According to r2SCAN+rVV10, Zr₄Ta₄Se₁₅S [P3m1] has a density of states within about 0.4 eV of the Fermi level of 0.356 states/eV per atom.

At the HSE06 level, Y2Ir3Rh [R-3m] shows a bulk modulus of 205 GPa.

At the MACE-MPA-0 (machine-learned potential) level, Mg₅In₆Ga [Immm] shows a lowest optical phonon at the zone centre (negative if imaginary) of 45.40 cm⁻¹.

According to PBEsol+DMFT, Zn substituting for Fe in Fe2TlSe2 [I4/mmm] (1 in 10) has a largest lasting moment of a d shell in the paramagnet of 2.869 μB and a largest instantaneous moment of a d shell of 2.984 μB.